First-principles data

* Dy on GaAs(110): r²SCAN with HSE06 band edges (remark: this method failed a lab check: a barrier's change between two contacts on one III–V crystal; this method failed a lab check: a barrier's change between two nitrides or other such compounds on Si or Ge; 4f levels left out) barrier height Φ$_{Bn}$ 0.55 eV, barrier height Φ$_{Bp}$ 0.67 eV [experiment: Dy on GaAs: Schottky barrier for electrons = 0.85 eV (single crystal, (100) face, n-type, I-V)]
* VB/AlGaAs$_{2}$ (001): r²SCAN with HSE06 band edges (remark: this method failed its lab check) barrier height Φ$_{Bn}$ 0.94 eV, barrier height Φ$_{Bp}$ 0.80 eV
* Fm-3m KBr(100) on F-43m GaSb(110): r²SCAN+rVV10 work of separation 0.17 J/m², minimum atom–atom distance between film and substrate 2.60 Å, interface dipole -0.98 eV
* 1L arsenene supported on Zn (10$\bar{1}$0): r²SCAN+rVV10 with HSE06 band edges (remark: this method failed a lab check: a barrier's change between two contacts, against spectra) barrier height Φ$_{Bn}$ 0.767 eV, barrier height Φ$_{Bp}$ 1.338 eV
* P63/mmc Li3As(10-11) on Fm-3m CaSe(100): r²SCAN+rVV10 with HSE06 band edges VBO (Li$_{3}$As − CaSe) 1.49 eV, CBO (Li$_{3}$As − CaSe) -0.27 eV
* film of Si$_{2}$N$_{2}$O (110) on Cu (100): r²SCAN+rVV10 (remark: an idealized interface; this method failed its lab check) static (relaxed-ion) inverse interfacial capacitance -1.4 m²/F, relaxed-ion interfacial contribution to the equivalent oxide thickness -0.5 Å
* film of InP (110) on AlInN$_{2}$ (100) [wurtzite (11-20)]: r²SCAN+rVV10 work of separation 1.37 J/m², minimum atom–atom distance between film and substrate 1.73 Å, interface dipole 0.72 eV
* Si/Si$_{1-x}$Ge$_{x}$ (x = 0.125) (substrate: Si$_{0.65625}$Ge$_{0.34375}$(001)): HSE06 + SOC CBO (Si$_{0.875}$Ge$_{0.125}$ − Si) 0.097 eV, VBO (Si − Si$_{0.875}$Ge$_{0.125}$) -0.060 eV, theoretical band gap of Si 0.896 eV, theoretical band gap of Si$_{0.875}$Ge$_{0.125}$ 0.934 eV
* film of Bi$_{2}$Al$_{4}$O$_{9}$ (010) on ZnSe (110): r²SCAN+rVV10 work of separation 0.39 J/m², minimum atom–atom distance between film and substrate 1.98 Å, interface dipole -1.31 eV
* Sb (0001) on an Al$_{2}$O$_{3}$ (11$\bar{2}$0) (corundum structure) substrate: r²SCAN+rVV10 interface distance d$_{int}$ 2.46 Å
* Fm-3m MgO(100) on P3121 Te(10-10): r²SCAN+rVV10 work of separation 0.35 J/m², minimum atom–atom distance between film and substrate 3.00 Å, interface dipole -0.17 eV
* Pnna GeAsSe(001) on Fm-3m NaH(100): r²SCAN+rVV10 with HSE06 band edges VBO (GeAsSe − NaH) -0.85 eV, CBO (GeAsSe − NaH) -3.47 eV